SrNiS3 in #194; PET-MAD-S 1.6 (machine-learned potential); atomic volume 19.9 Å3/atom
Ir4Zn3Si in #139; MS1; ΔHf -0.28 eV/atom